DFT results

[DFT-PBE] Be3 Mg3 S8 Zn2 (C2/m, No. 12), under an applied pressure of 4 GPa: volume = 15.3 Å³ per atom
[DFT-PBE] Cs1 F2 I1 Pb1 (Pmmm, No. 47): formation energy = -2.04 eV per atom
[DFT-PBE] Pb1 S2 Ta1 (P6_3/mmc, No. 194), (0001) plane strained biaxially by -2.4%, remaining dimensions unchanged (remark: doubtful): density of states within about 0.2 eV of the Fermi level = 0.341 states/eV per atom, energy relative to the unstrained cell = 16.34 meV/atom
[MACE-MPA-0 (machine-learned potential)] Al1 As1 In1 Sb1 (Pmm2, No. 25): volume = 29.4 Å³ per atom